wurtzite GaN, complex of a fluorine interstitial and calcium substituting for gallium, charge -2, Cs symmetry, local vibrational mode: the 6th highest of 8 found about its light atoms, in a phonon gap by r2SCAN meta-GGA (remark: further local modes may be missing) => kinetic energy distribution (KED) fraction for the F atom in the defect 0.27, fraction of the mode's kinetic energy on one N atom 2.40 Å from the defect F atom 0.25, mode kinetic energy fraction on the top contributor of 3 nearby N atoms 0.09, mode kinetic energy fraction on the 2nd-largest contributor of 3 nearby N atoms 0.09, squared amplitude of the normalized mass-weighted eigenvector on a nearby N atom (3rd largest value among 3 such atoms) 0.07, kinetic energy distribution (KED) fraction for one calcium atom 2.07 Å from the defect's fluorine 0.04
cubic AlAs, complex of tellurium substituting for arsenic and carbon substituting for arsenic, charge 0, Cs symmetry, local vibrational mode: the 4th highest of 13 found about its light atoms, mostly of atoms other than the defect's C by r2SCAN meta-GGA (remark: further local modes may be missing; may lie within the host's longitudinal optical band) => fraction of the mode's kinetic energy on one Al atom 2.00 Å from the defect C atom 0.21, highest single-atom kinetic energy fraction of the mode among 3 Al neighbors at 2.03 Å from the defect C atom 0.20, proportion of the vibrational mode's kinetic energy carried by an Al neighbour 2.03 Å away from the C of the defect (2nd greatest share of 3 such neighbours) 0.20, fractional contribution to the mode's kinetic energy from the 3rd largest contributor of 3 aluminum atoms 2.03 Å from the defect's carbon 0.19
zinc-blende InP (space group F-43m), native phosphorus interstitial, charge -1, C2 symmetry, local vibrational mode: the 4th highest of 4 found about its light atoms, in a phonon gap by r2SCAN meta-GGA (remark: may depend on the cell's size and k-points) => kinetic energy distribution (KED) fraction for the P atom in the defect 0.31, fractional contribution to the mode kinetic energy from one P neighbor 2.17 Å from the defect's P 0.30, squared amplitude of the normalized mass-weighted eigenvector on a nearby In atom (larger value of 2 such atoms) 0.08, fraction of the mode's kinetic energy on one In atom 2.44 Å from the defect P atom 0.07, fraction of the mode's kinetic energy on one In atom 2.49 Å from the defect P atom 0.07, fractional contribution of a nearby indium atom to the kinetic energy of the mode (lesser of 2 such contributions) 0.07